Calculated properties

We ran hybrid DFT (HSE06) on Au on Si's site next to interstitial F in diamond cubic Si (Fd-3m) (net spin 1 μB at charge +1 and 2 μB at charge 0) (remark: it has rearranged away from the named sites; the spin is unsure; such values missed their lab check) and found that its emission linewidth at 0 K for electron capture by the +1 charge state is 0.08 eV and its FWHM at 0 K of the luminescence from hole capture by a centre of charge 0 is 0.09 eV.